{"compound": "low-density non-crystalline InGaZnO₄ (mass density 5.24 g/cm³)", "system": "O atom (neighbours Ga at 1.86 Å (which has 3 O), Ga at 1.88 Å (4 O), In at 2.08 Å (5 O); 2.97 Å from the defect) at an O vacancy (charge +1; the missing O was bonded to 2 In and 1 Ga; nearest metals Ga at 1.8 Å, In at 2.3 Å, In at 2.4 Å, Ga at 3.2 Å and In at 3.4 Å)", "method": "LAK on r2SCAN geometries", "remark": "not checked against measurements; a learned potential made the glass; this form is never the stable one in HSE06", "oxygen-17 isotropic hyperfine coupling (HFC) [MHz]": -43.5, "principal ¹⁷O hyperfine coupling constant of smallest magnitude [MHz]": -35.3, "intermediate-magnitude principal value of the ¹⁷O hyperfine tensor [MHz]": -35.4, "largest-magnitude ¹⁷O A-tensor principal component [MHz]": -59.7}